Calculated properties

ScAgSSe (#8), -3% (010) biaxial strain, out-of-plane dimension fixed; GGA-PBEsol; lowest zone-center optical phonon frequency (negative if imaginary): 64.85 1/cm
MgAg2Cu (#139), under biaxial strain of +2.4% in the (110) plane; GGA-PBEsol; D(E) averaged from about 0.2 eV below to about 0.2 eV above E_F: 0.299 states/eV per atom; Fermi velocity averaged over the Fermi surface: 11.95 10⁵ m/s; mean biaxial stress (tension positive): 3.732 GPa
VGe2 (I4/mmm), +3.6% shear strain between [001] and [110]; PET-MAD-S 1.6 (machine-learned potential) (remark: without LO-TO splitting); top zone-centre optical mode: 262 1/cm
Sr2CaRuSe6 (#87); HSE; lowest zone-center optical phonon frequency (negative if imaginary): -62.15 1/cm
RuPt (#123); MACE-MPA-0 (machine-learned potential) (remark: without LO-TO splitting); top zone-centre optical mode: 158 1/cm
K2CaSnO4 (P2/m); optB88-vdW; enthalpy of formation: -2.2 eV atom⁻¹
MgZn3SeS2Te (Amm2); GGA-PBEsol; S-wave velocity of the polycrystalline material: 2.357 km s⁻¹; elastic Debye temperature θ_D: 276.6 K
Y2N (#166); GGA-PBEsol; cell volume per atom: 20 A^3/atom